Computed values

With transition-state theory on r2SCAN+rVV10 with PBEsol's prefactor, we obtain for a single Hf adatom at a close-packed step of Nb(110) (remark: this method missed its lab check on barriers; the program warned about an electronic state; the slab's magnetism may be an artefact) a rate per path of descending the step by a hop (25 °C) of 2.8e-13 s⁻¹, a rate per path of descending the step by a hop (100 °C) of 2.6e-08 s⁻¹, a rate per path of descending the step by a hop (250 °C) of 0.012 s⁻¹ and a rate per path of descending the step by a hop (400 °C) of 16 s⁻¹.
With transition-state theory on r2SCAN+rVV10, we obtain for a single Rh adatom at a close-packed step on the Au(100) surface (remark: this method missed its lab check on barriers; the adatom is metastable, as it's lower once it enters or rearranges the surface; functionals disagree on its spin) a rate per path of descending the step by a hop (25 °C) of 4.2e-10 s⁻¹, a rate per path of descending the step by a hop (100 °C) of 1.1e-05 s⁻¹, a rate per path of descending the step by a hop (250 °C) of 1.2 s⁻¹ and a rate per path of descending the step by a hop (400 °C) of 730 s⁻¹.
Calculations on a single Sn adatom at a close-packed step of Ta(110) with transition-state theory on PBEsol (remark: the same calculation in r2SCAN+rVV10 missed its lab check on barriers) yield a rate per path of descending the step by a hop (25 °C) of 0.0013 s⁻¹, a rate per path of descending the step by a hop (100 °C) of 1.5 s⁻¹, a rate per path of descending the step by a hop (250 °C) of 4400 s⁻¹ and a rate per path of descending the step by a hop (400 °C) of 370000 s⁻¹.
With transition-state theory on r2SCAN+rVV10 with PBEsol's prefactor, we obtain for an isolated Fe atom adsorbed at the B-type ledge of Pd(111) (triangular microfacet geometry) (remark: this method missed its lab check on barriers; the adatom is metastable, as it's lower once it enters or rearranges the surface; the slab's magnetism may be an artefact) a rate per path of descending the step by a hop (25 °C) of 0.041 s⁻¹, a rate per path of descending the step by a hop (100 °C) of 25 s⁻¹, a rate per path of descending the step by a hop (250 °C) of 39000 s⁻¹ and a rate per path of descending the step by a hop (400 °C) of 2.2e+06 s⁻¹.
Calculations on V/V(110), single adatom at a close-packed step with transition-state theory on r2SCAN+rVV10 with PBEsol's prefactor (remark: this method missed its lab check on barriers; functionals disagree on its spin) yield a rate per path of descending the step by a hop (25 °C) of 3.5e-12 s⁻¹, a rate per path of descending the step by a hop (100 °C) of 2.3e-07 s⁻¹, a rate per path of descending the step by a hop (250 °C) of 0.069 s⁻¹ and a rate per path of descending the step by a hop (400 °C) of 75 s⁻¹.